Simulation summary

We ran r2SCAN0 on Rb2InScS4 (space group P-3m1) and found that its atomic volume is 25 A^3/atom. We ran PET-OMat-S (machine-learned potential) on 2H delafossite YCuO2 (under uniaxial strain of -0.8% in the [0001] direction) and found that its atomic volume is 16 A^3/atom. When SrCaLi2Sn2 (space group #164) is calculated with PBEsol, the atomic volume is 26 A^3/atom. We ran r2SCAN+rVV10 on SrPbCu2O2Te2 (space group P3m1) and found that its atomic volume is 22 A^3/atom.